Relaxed structures from a DFT study of an N vacancy near the interface of pseudomorphic Al0.5Ga0.5N on GaN(0001)

They can include metastable forms and reference structures, such as a clean host or a free molecule. Learned potentials proposed many of the starting structures, and made any amorphous part.

A periodic cell (Al40Ga120N159, charge -4, net moment 1 μB), relaxed in r2SCAN:
319
Lattice="12.7344 0 0 0 11.0283 0 0 0 25.6158" pbc="T T T"
N 3.175 1.836 0.665
N 6.362 1.84 0.718
N 9.541 1.836 0.671
N 12.728 1.836 0.714
N 1.582 4.591 0.665
N 4.771 4.596 0.713
N 7.949 4.594 0.67
N 11.135 4.594 0.715
N 3.178 7.353 0.712
N 6.357 7.351 0.667
N 9.542 7.353 0.716
N 12.723 7.35 0.665
N 1.587 10.111 0.711
N 4.768 10.108 0.667
N 7.953 10.11 0.718
N 11.131 10.108 0.667
Ga 1.591 0.922 1.349
Ga 4.763 0.915 1.339
Ga 11.129 0.914 1.34
Ga 3.173 3.671 1.335
Ga 9.535 3.672 1.341
Ga 12.73 3.676 1.347
Ga 1.577 6.428 1.333
Ga 4.773 6.436 1.349
Ga 7.943 6.43 1.343
Ga 11.137 6.435 1.347
Ga 3.182 9.193 1.347
Ga 6.354 9.185 1.34
Ga 12.721 9.188 1.332
Ga 7.956 0.922 1.356
Ga 6.364 3.68 1.356
Ga 9.548 9.193 1.354
N 1.585 0.919 3.294
N 4.765 0.918 3.29
N 7.949 0.919 3.304
N 11.129 0.915 3.292
N 3.176 3.671 3.284
N 6.356 3.678 3.303
N 9.534 3.673 3.294
N 12.72 3.67 3.292
N 1.575 6.428 3.281
N 4.765 6.433 3.293
N 7.941 6.431 3.295
N 11.126 6.43 3.292
N 3.176 9.192 3.291
N 6.356 9.185 3.292
N 9.541 9.189 3.301
N 12.72 9.191 3.28
Ga 3.175 1.836 3.945
Ga 6.354 1.839 3.946
Ga 9.54 1.836 3.948
Ga 12.724 1.831 3.94
Ga 1.581 4.585 3.926
Ga 4.761 4.599 3.948
Ga 11.129 4.592 3.938
Ga 9.533 7.349 3.943
Ga 3.17 7.35 3.931
Ga 12.716 7.354 3.926
Ga 1.58 10.107 3.934
Ga 4.767 10.108 3.942
Ga 7.946 10.107 3.945
Ga 11.133 10.106 3.946
Ga 7.945 4.595 3.951
Ga 6.349 7.35 3.954
N 3.17 1.833 5.894
N 6.352 1.845 5.899
N 9.537 1.836 5.9
N 12.722 1.824 5.892
N 1.575 4.569 5.864
N 4.754 4.607 5.899
N 7.939 4.596 5.902
N 11.124 4.591 5.889
N 3.154 7.35 5.87
N 6.335 7.349 5.905
N 9.524 7.349 5.895
N 12.698 7.358 5.864
N 1.574 10.106 5.879
N 4.766 10.108 5.886
N 7.945 10.109 5.898
N 11.128 10.104 5.897
Ga 1.583 0.905 6.547
Ga 4.762 0.915 6.541
Ga 7.941 0.92 6.544
Ga 11.13 0.912 6.54
Ga 3.17 3.675 6.538
Ga 9.533 3.676 6.54
Ga 12.718 3.665 6.529
Ga 1.555 6.418 6.486
Ga 7.929 6.436 6.548
Ga 11.123 6.431 6.535
Ga 3.168 9.182 6.534
Ga 6.351 9.188 6.545
Ga 9.536 9.187 6.542
Ga 12.727 9.184 6.537
Ga 6.34 3.686 6.552
Ga 4.726 6.448 6.577
N 1.495 6.374 8.38
N 1.588 0.904 8.504
N 4.771 0.926 8.487
N 7.944 0.923 8.501
N 11.131 0.904 8.494
N 12.702 3.642 8.479
N 3.175 3.674 8.485
N 6.337 3.696 8.507
N 9.529 3.672 8.495
N 7.925 6.438 8.498
N 11.107 6.424 8.489
N 4.704 6.466 8.526
N 0.003 9.181 8.489
N 3.182 9.195 8.458
N 6.364 9.191 8.491
N 9.543 9.186 8.498
Ga 3.181 1.841 9.132
Ga 9.545 1.833 9.128
Ga 12.73 1.815 9.135
Ga 6.349 1.855 9.138
Ga 1.564 4.58 9.098
Ga 7.939 4.603 9.133
Ga 11.13 4.585 9.124
Ga 9.525 7.344 9.136
Ga 12.725 7.33 9.118
Ga 4.762 10.104 9.128
Ga 7.947 10.107 9.135
Ga 11.15 10.092 9.13
Ga 4.737 4.642 9.168
Ga 6.315 7.353 9.156
Ga 1.618 10.076 9.155
Ga 3.018 7.34 9.288
N 1.557 4.509 11.043
N 0.012 1.784 11.095
N 9.566 1.834 11.088
N 3.2 1.85 11.089
N 6.38 1.894 11.099
N 7.967 4.606 11.091
N 11.137 4.574 11.086
N 4.749 4.694 11.122
N 0.015 7.322 11.072
N 9.564 7.341 11.097
N 6.393 7.361 11.099
N 1.69 10.033 11.115
N 7.991 10.121 11.096
N 11.181 10.087 11.087
N 4.865 10.193 11.068
Ga 1.796 6.431 11.512
Ga 1.638 0.864 11.704
Ga 7.959 0.935 11.706
Ga 11.153 0.892 11.717
Ga 4.793 0.95 11.721
Ga 0 3.642 11.701
Ga 3.181 3.709 11.709
Ga 6.338 3.747 11.711
Ga 9.545 3.673 11.719
Ga 7.953 6.442 11.723
Ga 11.177 6.422 11.703
Ga 3.409 8.981 11.688
Ga 0.064 9.15 11.706
Ga 6.384 9.193 11.714
Ga 9.578 9.183 11.705
Ga 4.6 6.678 11.81
N 1.634 0.938 13.67
N 4.759 0.913 13.704
N 8.002 0.941 13.671
N 11.119 0.897 13.696
N 0.037 3.688 13.666
N 3.159 3.658 13.696
N 6.41 3.7 13.677
N 9.526 3.658 13.697
N 1.574 6.418 13.679
N 7.948 6.419 13.706
N 11.187 6.447 13.668
N 3.23 9.229 13.72
N 6.355 9.178 13.705
N 9.598 9.208 13.671
N 12.717 9.17 13.69
N 4.852 6.439 13.799
Al 1.602 4.617 14.236
Al 0.033 7.342 14.235
Ga 0.016 1.836 14.264
Al 3.191 1.843 14.258
Ga 6.379 1.848 14.27
Al 9.562 1.838 14.26
Ga 4.784 4.595 14.284
Al 7.966 4.601 14.266
Ga 11.157 4.595 14.266
Ga 3.191 7.353 14.258
Al 6.391 7.357 14.29
Ga 9.572 7.351 14.269
Ga 1.615 10.105 14.262
Al 4.786 10.115 14.269
Ga 7.974 10.112 14.27
Al 11.163 10.102 14.256
N 3.157 1.818 16.165
N 9.528 1.821 16.163
N 0.037 1.856 16.237
N 6.411 1.858 16.244
N 1.565 4.574 16.156
N 7.935 4.579 16.17
N 11.18 4.613 16.238
N 6.363 7.347 16.194
N 12.708 7.335 16.156
N 9.596 7.372 16.241
N 1.623 10.131 16.247
N 4.762 10.098 16.178
N 8.006 10.133 16.242
N 11.12 10.091 16.161
N 4.812 4.599 16.263
N 3.218 7.373 16.257
Al 1.603 0.92 16.79
Ga 4.777 0.92 16.796
Al 7.974 0.924 16.793
Ga 11.146 0.914 16.791
Al 0.015 3.68 16.784
Ga 3.179 3.672 16.794
Al 6.379 3.679 16.799
Ga 9.553 3.674 16.795
Ga 1.594 6.431 16.781
Al 4.788 6.438 16.774
Ga 7.968 6.432 16.804
Al 11.161 6.439 16.786
Ga 0.004 9.183 16.79
Al 3.195 9.194 16.78
Ga 6.375 9.196 16.805
Al 9.568 9.194 16.79
N 1.632 0.943 18.69
N 8.002 0.941 18.691
N 0.04 3.697 18.686
N 6.413 3.697 18.697
N 4.82 6.455 18.686
N 11.185 6.454 18.688
N 3.226 9.216 18.688
N 9.594 9.212 18.69
N 4.749 0.906 18.764
N 11.116 0.901 18.759
N 3.154 3.658 18.765
N 9.526 3.658 18.762
N 1.563 6.414 18.759
N 7.938 6.414 18.769
N 6.344 9.178 18.771
N 12.707 9.171 18.761
Ga 0.013 1.844 19.321
Al 3.183 1.838 19.323
Ga 6.381 1.844 19.326
Al 9.553 1.836 19.323
Al 1.591 4.595 19.32
Ga 4.787 4.603 19.317
Al 7.962 4.593 19.326
Ga 11.157 4.601 19.321
Al 0.003 7.35 19.32
Ga 3.197 7.358 19.31
Al 6.368 7.351 19.319
Ga 9.568 7.358 19.324
Ga 1.606 10.114 19.318
Al 4.775 10.11 19.322
Ga 7.975 10.116 19.326
Al 11.145 10.107 19.322
N 3.149 1.817 21.215
N 9.516 1.818 21.215
N 1.556 4.575 21.213
N 7.926 4.574 21.218
N 6.333 7.332 21.213
N 12.699 7.332 21.213
N 4.741 10.09 21.215
N 11.108 10.09 21.214
N 0.033 1.857 21.285
N 6.402 1.857 21.289
N 4.809 4.614 21.284
N 11.176 4.614 21.285
N 3.217 7.371 21.28
N 9.585 7.372 21.287
N 1.625 10.128 21.284
N 7.994 10.129 21.289
Al 1.597 0.922 21.854
Ga 4.767 0.914 21.856
Al 7.966 0.923 21.858
Ga 11.134 0.914 21.855
Al 0.006 3.68 21.855
Ga 3.175 3.672 21.853
Al 6.373 3.68 21.856
Ga 9.543 3.671 21.857
Ga 1.585 6.429 21.851
Al 4.781 6.437 21.852
Ga 7.951 6.429 21.855
Al 11.149 6.437 21.856
Al 3.189 9.193 21.852
Ga 6.359 9.185 21.854
Al 9.557 9.194 21.857
Ga 12.727 9.185 21.853
N 1.626 0.941 23.744
N 7.994 0.941 23.748
N 0.034 3.697 23.745
N 6.402 3.698 23.746
N 4.81 6.455 23.743
N 11.176 6.454 23.746
N 3.219 9.212 23.743
N 9.585 9.211 23.747
N 4.739 0.899 23.811
N 11.104 0.899 23.811
N 3.146 3.656 23.809
N 9.513 3.656 23.812
N 1.554 6.413 23.808
N 7.921 6.413 23.811
N 6.33 9.17 23.81
N 12.696 9.17 23.809
Ga 0.003 1.84 24.386
Al 3.178 1.836 24.391
Ga 6.37 1.842 24.389
Al 9.544 1.836 24.396
Al 1.585 4.593 24.39
Ga 4.779 4.599 24.385
Al 7.952 4.593 24.395
Ga 11.145 4.598 24.387
Ga 3.187 7.356 24.384
Al 6.36 7.35 24.392
Ga 9.552 7.356 24.388
Al 12.727 7.35 24.39
Ga 1.595 10.113 24.384
Al 4.77 10.107 24.392
Ga 7.962 10.113 24.389
Al 11.136 10.107 24.392

A periodic cell (Al40Ga120N159, charge -3), relaxed in r2SCAN:
319
Lattice="12.7344 0 0 0 11.0283 0 0 0 25.6158" pbc="T T T"
N 3.174 1.831 0.669
N 6.359 1.835 0.72
N 9.539 1.833 0.671
N 12.728 1.831 0.715
N 1.581 4.587 0.668
N 4.769 4.592 0.715
N 7.947 4.59 0.671
N 11.134 4.59 0.714
N 3.176 7.349 0.715
N 6.355 7.348 0.67
N 9.54 7.35 0.716
N 12.722 7.347 0.667
N 1.586 10.106 0.714
N 4.766 10.104 0.67
N 7.951 10.106 0.719
N 11.13 10.104 0.668
Ga 4.761 0.909 1.343
Ga 11.127 0.91 1.339
Ga 3.171 3.666 1.336
Ga 9.533 3.668 1.339
Ga 12.729 3.671 1.345
Ga 1.576 6.424 1.334
Ga 7.94 6.426 1.341
Ga 11.135 6.431 1.345
Ga 6.351 9.182 1.343
Ga 12.72 9.185 1.333
Ga 1.59 0.916 1.352
Ga 7.954 0.918 1.355
Ga 6.362 3.675 1.355
Ga 4.771 6.432 1.351
Ga 3.181 9.189 1.35
Ga 9.546 9.189 1.352
N 1.582 0.909 3.299
N 4.76 0.907 3.297
N 7.944 0.913 3.303
N 11.125 0.909 3.291
N 3.173 3.662 3.286
N 6.351 3.67 3.304
N 9.53 3.667 3.292
N 12.716 3.661 3.29
N 1.571 6.421 3.284
N 4.76 6.426 3.296
N 7.935 6.424 3.294
N 11.12 6.424 3.29
N 3.172 9.183 3.296
N 6.349 9.18 3.297
N 9.537 9.184 3.3
N 12.719 9.187 3.283
Ga 3.171 1.828 3.947
Ga 6.349 1.831 3.947
Ga 9.536 1.83 3.944
Ga 12.72 1.822 3.938
Ga 1.577 4.575 3.922
Ga 4.757 4.591 3.946
Ga 7.941 4.588 3.947
Ga 11.125 4.584 3.932
Ga 3.165 7.343 3.933
Ga 9.527 7.343 3.937
Ga 12.709 7.348 3.921
Ga 1.58 10.097 3.943
Ga 7.941 10.101 3.943
Ga 11.129 10.101 3.942
Ga 6.344 7.343 3.953
Ga 4.758 10.098 3.953
N 3.165 1.823 5.899
N 6.343 1.835 5.902
N 9.532 1.828 5.897
N 12.719 1.811 5.892
N 1.568 4.555 5.861
N 4.748 4.597 5.901
N 7.932 4.586 5.9
N 11.119 4.58 5.885
N 3.146 7.334 5.878
N 6.327 7.341 5.908
N 9.515 7.343 5.889
N 12.687 7.351 5.861
N 1.581 10.089 5.897
N 4.748 10.091 5.907
N 7.937 10.103 5.897
N 11.123 10.097 5.894
Ga 1.579 0.894 6.548
Ga 4.755 0.903 6.544
Ga 7.936 0.914 6.54
Ga 11.124 0.905 6.536
Ga 3.165 3.664 6.535
Ga 9.526 3.668 6.534
Ga 12.71 3.652 6.523
Ga 1.539 6.402 6.467
Ga 7.924 6.427 6.54
Ga 11.11 6.421 6.522
Ga 6.346 9.181 6.545
Ga 9.53 9.18 6.536
Ga 12.72 9.178 6.532
Ga 6.334 3.676 6.551
Ga 4.723 6.435 6.571
Ga 3.162 9.152 6.568
N 1.459 6.351 8.364
N 1.589 0.883 8.511
N 4.761 0.903 8.496
N 7.938 0.921 8.499
N 11.125 0.9 8.491
N 12.694 3.627 8.478
N 3.171 3.666 8.489
N 6.327 3.688 8.512
N 9.522 3.667 8.49
N 7.917 6.43 8.492
N 11.087 6.414 8.476
N 4.695 6.457 8.535
N 3.172 9.119 8.53
N 6.358 9.187 8.495
N 9.537 9.182 8.495
N 12.73 9.179 8.486
Ga 3.177 1.831 9.132
Ga 6.342 1.844 9.137
Ga 9.54 1.831 9.124
Ga 12.725 1.801 9.131
Ga 1.551 4.558 9.088
Ga 7.934 4.596 9.129
Ga 11.121 4.577 9.116
Ga 9.513 7.342 9.128
Ga 12.688 7.33 9.089
Ga 6.32 7.352 9.142
Ga 4.756 10.085 9.141
Ga 7.946 10.108 9.131
Ga 11.14 10.092 9.124
Ga 4.735 4.631 9.169
Ga 2.984 7.245 9.245
Ga 1.611 10.06 9.165
N 1.567 4.551 11.045
N 12.702 7.346 11.047
N 0.024 1.792 11.094
N 9.566 1.843 11.085
N 3.2 1.857 11.091
N 6.366 1.899 11.1
N 7.961 4.611 11.089
N 11.138 4.576 11.08
N 4.735 4.74 11.133
N 6.428 7.387 11.088
N 9.56 7.352 11.09
N 1.707 10.01 11.129
N 7.994 10.139 11.093
N 11.18 10.103 11.084
N 4.844 10.166 11.086
Ga 1.7 6.482 11.443
Ga 1.642 0.864 11.708
Ga 4.788 0.946 11.726
Ga 11.153 0.906 11.718
Ga 7.96 0.951 11.708
Ga 0.005 3.653 11.697
Ga 3.182 3.714 11.709
Ga 9.544 3.677 11.717
Ga 6.332 3.757 11.714
Ga 7.968 6.443 11.726
Ga 11.156 6.421 11.698
Ga 0.049 9.167 11.706
Ga 6.405 9.216 11.722
Ga 9.579 9.194 11.704
Ga 4.708 6.714 11.794
Ga 3.404 9.008 11.782
N 1.612 6.442 13.587
N 1.641 0.945 13.669
N 4.764 0.92 13.706
N 11.126 0.907 13.695
N 8.006 0.951 13.671
N 0.046 3.703 13.658
N 3.168 3.668 13.689
N 6.413 3.711 13.675
N 9.531 3.666 13.694
N 7.954 6.427 13.705
N 11.198 6.454 13.659
N 6.361 9.188 13.708
N 9.604 9.216 13.668
N 12.724 9.179 13.685
N 4.853 6.455 13.764
N 3.241 9.245 13.754
Al 1.614 4.633 14.211
Al 0.049 7.35 14.212
Ga 0.022 1.849 14.264
Al 9.568 1.846 14.263
Al 3.197 1.852 14.261
Ga 6.385 1.858 14.274
Ga 4.79 4.606 14.28
Al 7.973 4.608 14.267
Ga 11.161 4.602 14.264
Ga 3.205 7.365 14.273
Al 6.4 7.368 14.293
Ga 9.582 7.36 14.271
Ga 1.612 10.12 14.275
Al 4.803 10.132 14.29
Ga 7.984 10.122 14.275
Al 11.167 10.112 14.257
N 1.571 4.594 16.133
N 12.726 7.336 16.133
N 3.162 1.829 16.165
N 9.534 1.828 16.164
N 0.045 1.866 16.234
N 6.415 1.867 16.244
N 7.941 4.585 16.169
N 11.187 4.62 16.232
N 6.364 7.351 16.191
N 9.604 7.379 16.239
N 1.63 10.139 16.25
N 4.77 10.107 16.188
N 8.012 10.139 16.244
N 11.128 10.096 16.16
N 4.818 4.613 16.254
N 3.225 7.376 16.254
Al 1.608 0.93 16.793
Ga 4.782 0.932 16.803
Al 7.979 0.932 16.796
Ga 11.153 0.922 16.793
Al 0.023 3.691 16.778
Ga 3.182 3.685 16.789
Al 6.385 3.687 16.8
Ga 9.559 3.68 16.796
Ga 1.601 6.437 16.792
Al 4.795 6.444 16.787
Ga 7.976 6.438 16.805
Al 11.172 6.445 16.78
Ga 0.01 9.185 16.787
Al 3.202 9.203 16.787
Ga 6.384 9.201 16.812
Al 9.575 9.201 16.793
N 1.637 0.947 18.691
N 8.006 0.946 18.693
N 0.048 3.704 18.68
N 6.415 3.703 18.696
N 4.824 6.46 18.691
N 11.193 6.46 18.681
N 3.23 9.219 18.69
N 9.598 9.216 18.691
N 4.753 0.911 18.768
N 11.122 0.905 18.759
N 3.157 3.665 18.759
N 9.531 3.663 18.761
N 1.568 6.419 18.76
N 7.943 6.42 18.768
N 6.349 9.181 18.774
N 12.712 9.173 18.757
Al 3.187 1.844 19.325
Ga 6.386 1.849 19.329
Al 9.558 1.841 19.325
Ga 0.018 1.851 19.321
Al 1.596 4.599 19.324
Ga 4.791 4.606 19.321
Al 7.966 4.598 19.328
Ga 11.163 4.606 19.319
Al 0.007 7.354 19.324
Ga 3.202 7.363 19.319
Al 6.374 7.355 19.325
Ga 9.574 7.362 19.324
Ga 1.609 10.118 19.32
Al 4.78 10.114 19.325
Ga 7.98 10.121 19.33
Al 11.15 10.111 19.322
N 3.151 1.821 21.216
N 9.52 1.82 21.216
N 1.559 4.577 21.215
N 7.928 4.577 21.218
N 6.336 7.334 21.217
N 12.702 7.334 21.215
N 4.744 10.092 21.217
N 11.112 10.091 21.214
N 0.035 1.86 21.284
N 6.404 1.859 21.29
N 4.811 4.615 21.286
N 11.179 4.617 21.283
N 3.219 7.373 21.284
N 9.589 7.373 21.287
N 1.627 10.13 21.284
N 7.997 10.131 21.29
Al 1.6 0.924 21.855
Ga 4.769 0.916 21.858
Al 7.968 0.924 21.86
Ga 11.138 0.916 21.856
Al 0.008 3.681 21.857
Ga 3.178 3.673 21.857
Al 6.375 3.681 21.858
Ga 9.546 3.673 21.857
Ga 1.587 6.43 21.855
Al 4.783 6.438 21.856
Ga 7.954 6.43 21.857
Al 11.152 6.438 21.858
Al 3.192 9.195 21.855
Ga 6.362 9.187 21.857
Al 9.56 9.195 21.858
Ga 12.729 9.187 21.856
N 1.627 0.939 23.745
N 0.034 3.696 23.747
N 6.402 3.696 23.749
N 4.81 6.454 23.747
N 11.177 6.453 23.748
N 3.219 9.211 23.746
N 9.585 9.21 23.748
N 4.739 0.898 23.813
N 7.994 0.94 23.75
N 11.106 0.898 23.811
N 3.147 3.655 23.812
N 9.514 3.655 23.812
N 1.555 6.412 23.811
N 7.922 6.412 23.812
N 6.331 9.17 23.812
N 12.698 9.169 23.811
Ga 0.004 1.839 24.387
Al 3.178 1.834 24.394
Ga 6.37 1.841 24.391
Al 9.545 1.835 24.395
Al 1.586 4.591 24.393
Ga 4.779 4.598 24.387
Al 7.952 4.592 24.395
Ga 11.145 4.596 24.387
Al 6.361 7.35 24.394
Al 12.728 7.349 24.392
Ga 3.187 7.354 24.386
Ga 9.553 7.354 24.388
Ga 1.596 10.112 24.386
Al 4.77 10.106 24.394
Ga 7.962 10.111 24.39
Al 11.136 10.106 24.393

A periodic cell (Al40Ga120N159, charge -2, net moment 1 μB), relaxed in r2SCAN:
319
Lattice="12.7344 0 0 0 11.0283 0 0 0 25.6158" pbc="T T T"
N 3.175 1.83 0.673
N 6.36 1.835 0.723
N 9.54 1.832 0.675
N 12.728 1.831 0.718
N 1.581 4.587 0.672
N 4.769 4.592 0.718
N 7.947 4.59 0.675
N 11.134 4.59 0.717
N 3.176 7.349 0.718
N 6.356 7.348 0.674
N 9.54 7.349 0.719
N 12.722 7.347 0.671
N 1.587 10.106 0.717
N 4.766 10.104 0.674
N 7.951 10.106 0.723
N 11.131 10.104 0.672
Ga 4.761 0.909 1.344
Ga 11.127 0.91 1.339
Ga 3.172 3.666 1.336
Ga 9.534 3.668 1.339
Ga 12.729 3.671 1.345
Ga 1.576 6.424 1.334
Ga 7.941 6.426 1.341
Ga 11.135 6.43 1.345
Ga 6.351 9.181 1.344
Ga 12.721 9.185 1.334
Ga 1.59 0.916 1.352
Ga 7.954 0.918 1.355
Ga 6.362 3.675 1.355
Ga 4.771 6.431 1.35
Ga 3.181 9.189 1.35
Ga 9.546 9.189 1.351
N 1.582 0.908 3.301
N 4.76 0.906 3.299
N 7.944 0.913 3.305
N 11.125 0.909 3.292
N 3.173 3.662 3.287
N 6.351 3.67 3.305
N 9.529 3.666 3.293
N 12.716 3.661 3.292
N 1.57 6.42 3.286
N 4.76 6.426 3.298
N 7.934 6.424 3.296
N 11.12 6.423 3.291
N 3.172 9.182 3.297
N 6.349 9.18 3.299
N 9.537 9.184 3.301
N 12.719 9.187 3.285
Ga 3.171 1.828 3.946
Ga 6.349 1.831 3.946
Ga 9.536 1.83 3.943
Ga 12.721 1.822 3.938
Ga 1.577 4.575 3.921
Ga 4.757 4.591 3.945
Ga 7.941 4.587 3.946
Ga 11.125 4.584 3.931
Ga 3.165 7.342 3.933
Ga 9.528 7.343 3.936
Ga 12.709 7.348 3.92
Ga 1.581 10.096 3.944
Ga 7.941 10.101 3.942
Ga 11.129 10.1 3.941
Ga 6.344 7.343 3.953
Ga 4.758 10.097 3.954
N 3.166 1.822 5.898
N 6.344 1.833 5.901
N 9.533 1.828 5.896
N 12.72 1.811 5.891
N 1.569 4.555 5.861
N 4.75 4.596 5.9
N 7.933 4.585 5.899
N 11.12 4.579 5.883
N 3.146 7.332 5.878
N 6.328 7.34 5.907
N 9.516 7.342 5.888
N 12.688 7.35 5.86
N 1.583 10.087 5.898
N 4.748 10.089 5.908
N 7.938 10.102 5.896
N 11.123 10.097 5.893
Ga 1.58 0.893 6.547
Ga 4.756 0.902 6.543
Ga 7.937 0.913 6.539
Ga 11.124 0.904 6.534
Ga 3.165 3.664 6.534
Ga 6.335 3.675 6.549
Ga 9.527 3.667 6.533
Ga 12.711 3.651 6.521
Ga 1.54 6.402 6.467
Ga 7.925 6.426 6.538
Ga 11.111 6.42 6.52
Ga 6.347 9.18 6.544
Ga 9.53 9.179 6.534
Ga 12.72 9.178 6.53
Ga 4.724 6.434 6.569
Ga 3.162 9.149 6.569
N 1.46 6.352 8.366
N 1.589 0.882 8.508
N 4.761 0.902 8.493
N 7.938 0.921 8.496
N 11.124 0.899 8.488
N 12.694 3.626 8.474
N 3.17 3.665 8.486
N 6.327 3.687 8.509
N 9.521 3.667 8.486
N 7.917 6.429 8.488
N 11.087 6.413 8.472
N 4.697 6.456 8.532
N 3.172 9.114 8.532
N 6.358 9.187 8.492
N 9.537 9.182 8.492
N 12.73 9.179 8.483
Ga 3.177 1.83 9.13
Ga 6.342 1.844 9.136
Ga 9.54 1.831 9.123
Ga 12.725 1.8 9.13
Ga 1.55 4.556 9.088
Ga 7.934 4.596 9.127
Ga 11.121 4.577 9.115
Ga 9.514 7.342 9.127
Ga 12.686 7.33 9.087
Ga 6.322 7.352 9.139
Ga 4.757 10.085 9.14
Ga 7.946 10.108 9.13
Ga 11.14 10.092 9.123
Ga 4.735 4.63 9.167
Ga 2.987 7.239 9.248
Ga 1.61 10.059 9.165
N 1.566 4.548 11.042
N 12.7 7.348 11.042
N 0.023 1.79 11.089
N 9.567 1.843 11.08
N 3.201 1.857 11.086
N 6.367 1.9 11.096
N 7.962 4.611 11.085
N 11.138 4.576 11.076
N 4.735 4.741 11.128
N 6.431 7.389 11.082
N 9.56 7.352 11.086
N 1.707 10.011 11.126
N 7.995 10.139 11.089
N 11.18 10.103 11.079
N 4.847 10.17 11.083
Ga 1.69 6.476 11.444
Ga 1.642 0.865 11.707
Ga 4.79 0.949 11.726
Ga 11.153 0.906 11.717
Ga 7.961 0.952 11.707
Ga 0.004 3.651 11.696
Ga 3.182 3.715 11.709
Ga 9.544 3.677 11.716
Ga 6.333 3.758 11.713
Ga 7.97 6.444 11.725
Ga 11.155 6.422 11.697
Ga 0.049 9.168 11.706
Ga 6.407 9.218 11.721
Ga 9.58 9.194 11.703
Ga 4.713 6.718 11.786
Ga 3.407 9.015 11.783
N 1.614 6.443 13.577
N 1.64 0.946 13.666
N 4.764 0.921 13.702
N 11.126 0.907 13.691
N 8.005 0.952 13.668
N 0.045 3.703 13.655
N 3.168 3.668 13.685
N 6.413 3.712 13.672
N 9.53 3.666 13.69
N 7.954 6.428 13.701
N 11.198 6.454 13.656
N 6.361 9.189 13.704
N 9.604 9.217 13.664
N 12.724 9.18 13.681
N 4.85 6.457 13.753
N 3.241 9.246 13.751
Al 1.614 4.633 14.21
Al 0.049 7.351 14.21
Ga 0.021 1.849 14.264
Al 9.567 1.847 14.262
Al 3.197 1.853 14.261
Ga 6.385 1.859 14.274
Ga 4.79 4.609 14.279
Al 7.972 4.609 14.267
Ga 11.16 4.602 14.264
Ga 3.205 7.366 14.273
Al 6.399 7.369 14.291
Ga 9.581 7.361 14.271
Ga 1.612 10.121 14.276
Al 4.804 10.133 14.29
Ga 7.983 10.123 14.275
Al 11.167 10.112 14.257
N 1.571 4.595 16.131
N 12.726 7.336 16.131
N 3.162 1.829 16.164
N 9.534 1.828 16.163
N 0.044 1.866 16.232
N 6.415 1.868 16.242
N 7.941 4.586 16.168
N 11.186 4.62 16.231
N 6.363 7.351 16.188
N 9.603 7.379 16.238
N 1.629 10.139 16.248
N 4.77 10.108 16.188
N 8.012 10.139 16.242
N 11.128 10.097 16.159
N 4.818 4.614 16.251
N 3.224 7.377 16.251
Al 1.607 0.93 16.795
Ga 4.782 0.933 16.805
Al 7.979 0.932 16.797
Ga 11.153 0.922 16.794
Al 0.023 3.692 16.779
Ga 3.182 3.686 16.79
Al 6.384 3.688 16.8
Ga 9.559 3.681 16.797
Ga 1.6 6.437 16.793
Al 4.795 6.445 16.789
Ga 7.975 6.438 16.806
Al 11.172 6.445 16.78
Ga 0.01 9.185 16.788
Al 3.202 9.203 16.788
Ga 6.383 9.201 16.813
Al 9.574 9.202 16.794
N 1.636 0.947 18.693
N 8.005 0.947 18.694
N 0.047 3.704 18.681
N 6.414 3.703 18.697
N 4.823 6.46 18.692
N 11.192 6.46 18.682
N 3.23 9.219 18.691
N 9.598 9.217 18.692
N 4.753 0.912 18.769
N 11.121 0.906 18.76
N 3.157 3.666 18.759
N 9.531 3.663 18.762
N 1.568 6.419 18.76
N 7.942 6.42 18.768
N 6.349 9.181 18.774
N 12.711 9.173 18.758
Al 3.187 1.845 19.326
Ga 6.385 1.85 19.331
Al 9.558 1.841 19.326
Ga 0.017 1.851 19.323
Al 1.596 4.599 19.325
Ga 4.79 4.606 19.323
Al 7.966 4.598 19.329
Ga 11.163 4.606 19.321
Al 0.006 7.354 19.325
Ga 3.201 7.363 19.321
Al 6.374 7.355 19.327
Ga 9.573 7.362 19.326
Ga 1.608 10.118 19.321
Al 4.78 10.115 19.327
Ga 7.98 10.121 19.331
Al 11.15 10.111 19.324
N 3.152 1.821 21.22
N 9.52 1.82 21.219
N 1.559 4.577 21.218
N 7.928 4.577 21.221
N 6.336 7.334 21.221
N 12.703 7.334 21.218
N 4.744 10.092 21.22
N 11.112 10.091 21.218
N 0.035 1.86 21.287
N 6.404 1.859 21.293
N 4.81 4.616 21.289
N 11.179 4.617 21.286
N 3.219 7.373 21.287
N 9.588 7.373 21.289
N 1.627 10.13 21.287
N 7.997 10.131 21.293
Al 1.599 0.924 21.857
Ga 4.77 0.917 21.859
Al 7.967 0.924 21.862
Ga 11.138 0.916 21.857
Al 0.008 3.681 21.858
Ga 3.178 3.674 21.858
Al 6.375 3.681 21.86
Ga 9.546 3.673 21.858
Ga 1.587 6.431 21.857
Al 4.783 6.438 21.858
Ga 7.954 6.431 21.859
Al 11.151 6.438 21.859
Al 3.191 9.195 21.857
Ga 6.362 9.188 21.859
Al 9.56 9.195 21.86
Ga 12.73 9.188 21.857
N 1.626 0.939 23.75
N 4.739 0.898 23.816
N 7.993 0.939 23.755
N 11.106 0.898 23.814
N 0.034 3.696 23.751
N 3.147 3.655 23.815
N 6.401 3.696 23.753
N 9.514 3.655 23.815
N 1.555 6.412 23.814
N 7.922 6.412 23.816
N 4.809 6.454 23.751
N 11.176 6.453 23.752
N 3.218 9.21 23.75
N 6.331 9.17 23.816
N 9.585 9.21 23.753
N 12.698 9.17 23.814
Ga 0.003 1.838 24.387
Al 3.178 1.834 24.395
Ga 6.369 1.84 24.391
Al 9.545 1.835 24.396
Al 1.586 4.591 24.394
Ga 4.778 4.597 24.388
Al 7.952 4.592 24.396
Ga 11.144 4.596 24.387
Al 6.361 7.35 24.395
Al 12.728 7.349 24.393
Ga 3.186 7.354 24.387
Ga 9.552 7.354 24.388
Ga 1.595 10.111 24.386
Al 4.77 10.106 24.396
Ga 7.961 10.111 24.391
Al 11.136 10.106 24.394
